{"compound": "(11-20) ordered Mg0.25Zn0.75S0.5Se0.5 surface", "space_group": "P3m1, no. 156", "system": "10.0-Å-thick slab", "method": "hybrid DFT (HSE06)", "ionization potential [eV]": 6.5}
{"compound": "CuPt-ordered GaP0.5As0.5", "method": "revPBE", "formation energy [eV per atom]": -0.4}
{"compound": "Co2Si-type Ni2Ge", "method": "DFT (r2SCAN)", "density of states within about 0.4 eV of the Fermi level [states/eV per atom]": 0.465}
{"compound": "(100) GeTiO4 surface", "space_group": "P-42_1m, no. 113", "system": "4.6-Å-thick slab", "method": "DFT-PBE", "surface energy [J/m²]": 0.6}
{"compound": "ordered Mg0.2Zn0.8O", "space_group": "R3m, no. 160", "system": "neutral V_O center (site 1 of 5), 30-atom host supercell, chemical potentials taken from the elemental phases", "method": "PBEsol+D3(BJ)", "remark": "doubtful: it includes the strain energy of another functional's geometry", "formation energy [eV]": 4.3}
{"compound": "ScInAl2N4", "space_group": "P3m1", "system": "neutral N vacancy (next to 3 Al and 1 Sc), 32-atom cell, from the pure elements", "method": "vdW-DF-C09", "remark": "doubtful: it includes the strain energy of another functional's geometry", "formation energy [eV]": 5.1}
{"compound": "NaRb6Cs5O12", "space_group": "Pmm2, no. 25", "method": "WC", "remark": "doubtful: it includes the strain energy of another functional's geometry", "energy of mixing from CsRbO2 and RbNaO2 in the Pmmn structure [meV/atom]": 13.72}
{"compound": "ordered Mg0.2Zn0.6Cd0.2O", "space_group": "Cm, no. 8", "method": "DFT-PBEsol", "volume [Å³ per atom]": 13}